First-principles data

Q: What does r²SCAN + T-matrix and Boltzmann transport give for an Al-on-Si substitution (Al_Si) in beta-silicon nitride [P63/m] (direction-averaged, q = -1, n_def = 1e20 cm⁻³, carrier-phonon scattering not included) (remark: this method missed its lab check on dopants that give free carriers; the defect's scattering is probably a little low; this method makes the pure crystal's conductivity far too high)?
A: The lattice thermal conductivity at 200 K is 273 W/(m K), the lattice thermal conductivity at 400 K is 116 W/(m K) and the lattice thermal conductivity at 600 K is 72.4 W/(m K).